DFT results

(001) face of bare monoclinic WO3, ordered monolayer of the thiol C12H10S (R-SH → RS* + H*, R = biphenyl-4-yl, H* on a surface anion), 1.84 molecules/nm², 1 per cell by rev-vdW-DF2 (remark: this kind of calculation missed its lab check; such changes were mostly too negative; protons moved, so the layer isn't quite the equation's product) -> vacuum level shift ΔE_vac on coating, excluding band bending -1.25 eV
gas-phase reaction SiH3CH3 → CH3 + SiH3 by PBE0-D3(BJ) (remark: not checked against measurements) -> ΔH_298K of reaction 359.3 kJ/mol, reaction entropy at 298 K and 1 bar 156 J/(mol K)